Calculated properties

[LAK on r2SCAN geometries] In-Ga-Zn oxide (amorphous, 2:3:1 metal atomic ratio), In atom (bonded to 6 O at 2.12 to 2.26 Å), quenched sample no. 2, free of defects (remark: such values missed their lab check, which had only other elements; a learned potential made the glass): quadrupole coupling constant C_Q of ¹¹⁵In = 120 MHz
[optB88-vdW//r2SCAN+rVV10] bare TiN(100) surface, reaction Ru(dmbd)(CO)3 → Ru(dmbd)(CO)2* + CO* (Ru(dmbd)(CO)3 = tricarbonyl(2,3-dimethylbutadiene)ruthenium) at a full inhibitor layer of ethanol (bound by EtOH → C2H5O* + ½ H2; 6.7 per nm²), A = 1.78 nm² per cell (remark: not checked against measurements): energy of the adsorbed products relative to the separated reactants = 0.72 eV
[HSE06+D3(BJ)] interstitial H defect in the near-interface region of an amorphous HfO2/monolayer MoS2 stack, 0.3 Å into the monolayer MoS2 from interface 1, bonded to 1 O at charge +1, bonded to 1 Hf at charge -1 (remark: one site in one model; one charge is only metastable; its depth differs with its charge; this method missed its lab check): ε(+1/-1) − E_VBM (monolayer MoS2) = 2.73 eV, transition level below conduction band of monolayer MoS2 (+1/-1) = -0.61 eV, defect level (+1/-1) above EV of a-HfO2 = 3.55 eV, trap depth below the conduction band of amorphous HfO2, +1/-1 transition = 2.00 eV
[HSE06 ΔSCF on r2SCAN geometries] zinc-blende SiGe (F-43m), P on Si's site, an ordered alloy, charge +1, atom: P with 4 Ge at 2.41 Å, part of the defect (remark: such values missed their lab check, which had only other elements; metastable, as the same atoms form a lower defect; one k-point can split like atoms by about 0.3 eV): P 2p XPS chemical shift vs. P on the Ge site (q = +1) = -0.28 eV